| Compound | Symmetry | System | Theory | Result |
|---|---|---|---|---|
| Mo3VS8 | P63/mmc | - | rVV10 | E_f -0.97 eV atom⁻¹ |
| ordered MgSn₀.₅Si₀.₅N₂ | I4̄2m, tetragonal | at a pressure of 3 GPa | hybrid DFT (HSE06) | calculated smallest direct gap 3.392 eV; hole effective mass (harmonic mean over directions) 1.313 m_e |